Computed values

tetragonal perovskite SnTiO<sub>3</sub> by TASK (remark: doubtful) -> CBM effective mass 1.14 m0
Mg<sub>2</sub>SeTe [P4/mmm] by DFT-PBEsol -> CBM effective mass 0.24 m0
CuAsO<sub>2</sub> [C2] by DFT-r2SCAN (remark: doubtful: two programs disagree under PBEsol) -> CBM effective mass 1.81 m0
Mg<sub>2</sub>Cd<sub>4</sub>Se<sub>2</sub>S<sub>3</sub>Te [Cm] by DFT-PBEsol -> CBM effective mass 0.12 m0